Simulation summary

When Sc6Co2Ru3 in Immm, orthorhombic is calculated with GGA-PBEsol, the cell volume per atom is 16.7 A^3/atom.
When Ga3Al5N7P in P3m1, trigonal is calculated with r²SCAN, the cell volume per atom is 11.7 A^3/atom.
We ran PET-OMat-S (machine-learned potential) on Nb5AlC2 in P-6m2, hexagonal and found that its cell volume per atom is 15.2 A^3/atom.
We ran BEEF-vdW on BeHgZnCdS4 in Cm, monoclinic and found that its cell volume per atom is 21.7 A^3/atom.
We ran HSE06 on Ti2Nb4Mo8AlAg in C2/m, monoclinic (under uniaxial strain of -1.6% in the [100] direction) and found that its cell volume per atom is 15.9 A^3/atom.
When YZr2Rh4Zn in R-3m, rhombohedral is calculated with r²SCAN, the cell volume per atom is 17.1 A^3/atom.
We ran SevenNet-0 (machine-learned potential) on YZn2Ga2 in P4/nmm, tetragonal and found that its cell volume per atom is 18.6 A^3/atom.
When Zr3Bi2Ga in Cmcm, orthorhombic is calculated with r²SCAN, the cell volume per atom is 23.9 A^3/atom.